SrWON2 (space group Cc) was studied in rev-vdW-DF2, where its volume equals 12.9 Å³/atom. Within r²SCAN+rVV10, Cu2GeTe3 (space group Pm) is found to have a width of the hyperbolic range of photon energy of 0.00 eV, a chroma C* of 9, a lightness L* of 60, a redness a* of 5, a yellowness b* of -8 and a least plasma energy over polarisations of 1.70 eV. Within HSE06, Si5C2N4 (space group Cm) is found to have a computed least direct gap of 3.89 eV, a density of 3.19 g/cm³ and an energy above competing phases of 86 meV/atom. Within r2SCAN, the (001) surface plane of Ni17BeGe6 (space group P4/nmm) (spin-restricted) is found to have a surface energy of 2.24 J/m2. Within r2SCAN, the (001) surface plane of Cu4B4TeSe7 (space group P1) is found to have a surface energy of 0.29 J/m2. Within PBEsol, the (210) surface plane of VNiBe2 (space group Fm-3m) is found to have a surface energy of 2.60 J/m2. Within r²SCAN+U, NaNbSb2O6 (space group Pa-3) is found to have a magnetic moment of 0.00 μB/atom. Within r2SCAN, CaV4O11 (space group C2/m) is found to have a volume of 14.7 Å³/atom.